Simulation summary

Task: estimate the MACE-MPA-0 (machine-learned potential) result for ZnPbSeTe (R3m).
Answer: lowest optical phonon frequency at Γ (imaginary shown as negative) 19.80 cm⁻¹

Task: estimate the rev-vdW-DF2 result for MoWS2Se2 (P-6m2) (+3.6% biaxial strain parallel to (0001), zero out-of-plane strain).
Answer: lowest optical phonon frequency at Γ (imaginary shown as negative) 18.79 cm⁻¹

Task: estimate the DFT-PBE result for a two-dimensional structure of ordered TaSe1.5S0.5.
Answer: lowest optical phonon frequency at Γ (imaginary shown as negative) 83.43 cm⁻¹

Task: estimate the PET-OMat-S (machine-learned potential) result for Al2RhTi (R-3m).
Answer: lowest optical phonon frequency at Γ (imaginary shown as negative) 83.68 cm⁻¹